DFT results

| Crystal | Space group | experiment | Theory | Computed energy gap [eV] |
|---|---|---|---|---|
| CaCl2F8 | P4/mcc | - | PBE0 | 6.36 |
| orthorhombic TlF | Pbcm | - | DD-r2SCANH with spin-orbit coupling | 4.26 |
| monoclinic LiCrSn$_2$Se$_6$ | C2/m | - | r2SCAN+rVV10 | 0.84 |
| monoclinic LuCuSeS | P2$_1$/m | - | HSE | 2.32 |
| tetragonal Cs$_3$Ca$_2$I$_7$ | I4/mmm | - | r2SCAN+rVV10 | 4.08 |
| tetragonal SrGeN$_2$ | I$\bar{4}$2d | - | HSE | 3.91 |
| cubic TiAu$_2$Zn | Fm$\bar{3}$m | - | GGA-PBE | 0.00 |
| chalcopyrite ZnSnAs2 | I-42d | band gap = 0.73 eV (chalcopyrite, at Γ) | HSE | 0.69 |